Computed values

Crystal; Symmetry; Case; Functional; Result
hexagonal AlN; P6₃mc; Si_Al at the perfect basal screw dislocation, Burgers vector 1/3⟨11-20⟩, line along ⟨11-20⟩, core structure: shuffle set, in the middle of a six-membered ring, one defect per 12.4 Å of line; r²SCAN; "distance between silicon and its closest atom in the bulk, charge +1 1.77 Å; Löwdin partial charge of Si in the bulk for the +1 charge state 1.47 e"
AlSb; F-43m; Si on Al's site at the Sb core of the 30° Shockley partial, Burgers vector 1/6⟨112⟩, line along ⟨110⟩, glide plane (111), core structure: glide set, with its core atoms paired along the line, one defect per 17.5 Å of line; r²SCAN; "nearest-neighbor distance of Si at the dislocation core, charge state -1 2.56 Å; Löwdin atomic charge of Si at the dislocation core (defect charge state -1) 0.06 e; distance of the lowest-energy site from the dislocation core centre, charge state -1 3.6 Å; Voronoi excess volume, before segregation, of its most favourable core site at charge -1 -0.3 %"